- half-Heusler ZrPtPb: DFT-PBEsol (remark: without LO-TO splitting) highest zone-center phonon frequency 175 cm⁻¹
- As1 Cd1 N1 U1 (R-3m, no. 166): PET-OMat-S (machine-learned potential) volume 20 Å³ per atom
- Ag1 Al1 S2 (P63/mmc, no. 194): DFT-PBEsol lowest optical phonon at the zone centre (negative if imaginary) 16.56 cm⁻¹, mean electronic relative permittivity 7.278, long-wavelength refractive index (mean over directions) 2.698, birefringence (extraordinary less ordinary index) 0.243 [measured: Ag1 Al1 S2 (chalcopyrite, I-42d): refractive index = 2.3]
- S1 Se1 Te2 Zn4 (P3m1, no. 156): Stillinger-Weber (force field) (remark: without LO-TO splitting) highest zone-center phonon frequency 414 cm⁻¹
- Al2 Ga1 P3 (P3m1, no. 156), at 0.5 GPa: DFT-r2SCAN lowest optical phonon at the zone centre (negative if imaginary) 86.88 cm⁻¹, mean lattice thermal conductivity at 300 K 54.41 W/(m K), lattice thermal conductivity across the c axis at 300 K 62.26 W/(m K), lattice thermal conductivity along the c axis at 300 K 38.72 W/(m K), mean lattice thermal conductivity at 300 K with a single isotope of each element 55.70 W/(m K)
- NbF4 (P21/c), on the lattice of VF4: rVV10 calculated band gap 0.0 eV
- Pt1 Rh2 Ru3 (P3m1, no. 156): DFT-PBEsol density of states within about 0.2 eV of the Fermi level 1.109 states/eV per atom, shear modulus (Hill average) 175.8 GPa, Young's modulus (Hill average) 445.0 GPa, elastic constant C11 589.9 GPa, elastic constant C12 203.0 GPa, elastic constant C13 165.8 GPa
- B3NP2 (Imm2), +1.2% uniaxial strain along [001]: DFT-HSE06 calculated band gap 1.6 eV